PET-MAD-S 1.6 (machine-learned potential) run on SiGe (space group Pmna) finished: V/N = 21 Å3/atom
DFT-PBE run on manganous sulfide (space group P63/mmc) (remark: not the ground state) finished: mass per unit volume = 4.427 g/cm^3, nearest-neighbor distance averaged over all atoms = 2.537 angstrom, unit-cell parameter a = 3.613 angstrom, cell parameter along the c axis = 5.773 angstrom, avg. NN distance at the S site (6 neighbors) = 2.537 angstrom [observed: MnS (cubic): density = 3.99 g/cm³ (298 K)]
DFT-r2SCAN run on Sn2GeSi5 (space group Pm), biaxially strained by +3% in the (100) plane finished: unit-cell parameter a = 6.974 angstrom, lattice parameter b = 4.184 angstrom, cell parameter along the c axis = 7.277 angstrom, mass per unit volume = 3.758 g/cm^3, nearest-neighbor distance averaged over all atoms = 2.460 angstrom, d_min(Si–first shell) = 2.385 angstrom
DFT-PBE run on NbTaN2 (space group P-3m1), in the HfTaN2 lattice finished: lowest zone-center optical phonon frequency (negative if imaginary) = 155.1 cm⁻¹
PBE+D3(BJ) run on ZrSSe (space group P2/m) finished: mass per unit volume = 4.838 g/cm^3, nearest-neighbor distance averaged over all atoms = 2.600 angstrom, unit-cell parameter a = 5.914 angstrom, lattice parameter b = 3.683 angstrom, cell parameter along the c axis = 6.375 angstrom, lattice angle β of the conventional cell = 91.08 deg
DFT-HSE06 run on scandium sesquitelluride, two-dimensional crystal finished: calculated minimum direct band gap = 1.987 eV
DFT-PBE run on Sr2Pt5Zn5 (space group Amm2), in the Sr2Pt5Cd5 lattice finished: mean density of states in a window of roughly ±0.4 eV centred on E_F = 0.388 states/eV per atom
r2SCAN+D3(BJ)-ATM run on NaNbCl6, sheet, -3% biaxial strain in its plane finished: ionisation energy = 7.9 eV